Fe3CoB4 (Pmn21, No. 31)
functional: DFT-PBEsol
E_form: -0.45 eV/atom

Ga2AsSb (P3m1, No. 156), S at the As position, 11.1% S
functional: DFT-PBEsol
N(E) within ~0.4 eV of E_F: 0.160 states/eV per atom